First-principles data

When Sr$_6$Y$_2$Al$_4$O$_{15}$ in #5 is calculated with HSE06, the calculated band gap is 5.7 eV.
We ran a learned potential, on a structure that the potential relaxed and DFT didn't on Sc3B4C in Cmcm and found that its volume by a learned potential, on a structure that it relaxed and DFT didn't is 10.17 Å³ per atom, its formation energy by a learned potential, on a structure that it relaxed and DFT didn't is -0.742 eV per atom and its energy above rivals by a learned potential, on a structure that it relaxed and DFT didn't is 79 meV per atom.
We ran r²SCAN+rVV10 on CoHfS$_3$ in #12 and found that its energy of formation is -1.2 eV per atom.
When RaMn$_2$N$_2$ in #164 is calculated with r2SCAN, the bulk modulus is 90 GPa.
We ran r²SCAN+DMFT at 600 K with a fixed double counting on D019 TiCo3 in P63/mmc (double counting: fixed, bands: r2scan, kelvin: 600) and found that its magnetic ions' share of the states at the poorer edge of the gap by DMFT, taken as 0 if there is no gap or a wide band sets it is 0.00 %.
When ordered In$_{0.5}$Al$_{0.5}$Se in #140 is calculated with r²SCAN+rVV10, the volume is 25 Å³ per atom.
We ran r2SCAN on Mn3In5O12 in P-6m2 and found that its largest atomic moment is 3.15 μB, its magnetisation is 0.00 T and its lead of parallel spins over the best other order is -40 meV per magnetic atom.
We ran r2SCAN on W$_3$Ru$_3$Cd in #8 (remark: the magnetic order is undecided) and found that its net moment is 0.0 μB per atom.
When BaHf$_5$Sn$_3$ in #63 is calculated with r2SCAN, the energy of formation is -0.3 eV per atom.
We ran r²SCAN+rVV10 on AlGeBi in #6 and found that its net moment is 0.0 μB per atom.
We ran r²SCAN+rVV10 on Ti$_2$Ni$_3$As$_4$ in #12 and found that its volume is 15 Å³ per atom.
When WBe$_2$C$_2$ in #194 is calculated with r2SCAN, the shear modulus is 267 GPa and the Young's modulus is 614 GPa.